Calculated properties

crystal	symmetry	case	theory	remark	result
Al₂PAs	C2/m, no. 12	-	r2SCAN	-	lattice constant a 13.23 Å; b-axis lattice constant 3.678 Å; c-axis length 6.375 Å
Ag3P11	Cm	-	r²SCAN+rVV10	-	computed largest gap near EF 0.962 eV; computed energy gap between occupied and unoccupied states 0.962 eV
Sc₃CoCu₂	Cmmm, no. 65	-	HISS	-	electronic DOS in a window of about ±0.4 eV centered on the Fermi energy 0.542 states/eV per atom; spin polarization near EF -2.77 %; largest local spin magnetic moment μ_spin 1.648 Bohr magnetons
Li₈N₂Te	I4₁md, no. 109	P dopant on a N site (P_N), 1/8 substitution	MS-PBEl	doubtful: it includes the strain energy of another functional's geometry	substitutional energy -0.74 eV
Mg₃La₄	Cmmm, no. 65	Al dopant on a Mg site (Al_Mg), 1/12 substitution	PBEsol	-	substitutional energy -0.55 eV
SrCa3Cd4P6	Cm	-	PBEsol+D3(BJ)	doubtful: it includes the strain energy of another functional's geometry	E_form -0.75 eV per atom
UScS₃	Cmcm, no. 63	Sb dopant on a S site (Sb_S) (site 1 of 2), x_Sb = 16.7%	AM05	-	electronic DOS in a window of about ±0.4 eV centered on the Fermi energy 1.309 states/eV per atom; spin polarization near EF 73.97 %; M_tot per cell 4.484 Bohr magnetons; largest local spin magnetic moment μ_spin 2.097 Bohr magnetons
Zr₂SbP	P6₃/mmc, no. 194	(11-20) facet, 7.6 Å slab	HSE06	-	work function 4.03 eV
BeAg₂SnS₄	I-42m, no. 121	(100) facet, 10.5 Å slab	mBEEF	doubtful: it includes the strain energy of another functional's geometry	specific surface energy 0.67 J m-2
VGeO₄	I4₁md, no. 109	(110) facet, 4.4 Å slab	PBEsol	-	largest local spin magnetic moment μ_spin 0.589 Bohr magnetons
Rh₃CuAl₂	P4/mmm, no. 123	-	PBEsol	-	volume per atom 12.9 A^3/atom
TaNbN	P-3m1	neutral H interstitial, 24-atom cell, from the pure elements	r2SCAN	-	formation enthalpy 0.19 eV
C1b MnRhSb	-	(110) facet, 10.6 Å slab	r2SCAN	-	net magnetization 1.33 μB/atom
AuRhO₂	P6₃/mmc, no. 194	(10-10) facet, 13.3 Å slab	r2SCAN	-	specific surface energy 1.22 J m-2
K₄PtP₂	R-3m, no. 166	Sr dopant on a K site (Sr_K) (6-fold site), 1/16 substitution	r2SCAN	-	lattice constant a 5.482 Å; c-axis length 26.91 Å; ⟨d⟩ from the doped site to its 6 NNs 3.206 Å; atomic volume change ΔΩ/Ω0 -1.012 %
Pt₅Al	Cmmm, no. 65	(010) facet, 5.8 Å slab	PBEsol	-	specific surface energy 2.01 J m-2
Sr₃GeO	Imma, no. 74	Bi dopant on a Ge site (Bi_Ge), 1/8 substitution	r2SCAN	-	lattice constant a 7.145 Å; b-axis lattice constant 10.10 Å; c-axis length 7.180 Å; ⟨d⟩ from the doped site to its 12 NNs 3.661 Å; atomic volume change ΔΩ/Ω0 0.672 %
Cu₂HgSnSTe₃	Cm, no. 8	Cd dopant on a Hg site (Cd_Hg), 1/4 substitution	r2SCAN	-	electronic DOS in a window of about ±0.4 eV centered on the Fermi energy 0.127 states/eV per atom
Sr₂Ag₂In	P4/mbm, no. 127	(100) facet, 8.1 Å slab	HISS	doubtful	electronic DOS in a window of about ±0.2 eV centered on the Fermi energy 0.524 states/eV per atom
La3ZnIn2	P-3m1	(11-20) surface, 8.1 Å film	N12	-	electronic DOS in a window of about ±0.2 eV centered on the Fermi energy 1.274 states/eV per atom
VCr3	Cmcm	-	PBEsol	without LO-TO splitting	highest phonon wavenumber at q = 0 (without LO–TO splitting) 344 cm⁻¹
Sc₂Ag₃Ga₂	Cmmm, no. 65	(110) facet, 12.0 Å slab	HISS	doubtful: the differences between the cells may be largely numerical noise or rounding	work function 3.85 eV
SrHgPb	P6₃mc, no. 186	(11-20) facet, 10.0 Å slab	r2SCAN	-	electron affinity (EA) 3.26 eV
Rb₂TiCl₄Br₂	I4/mmm, no. 139	(100) facet, 3.6 Å slab	HSE06	-	valence band maximum below the vacuum level 7.40 eV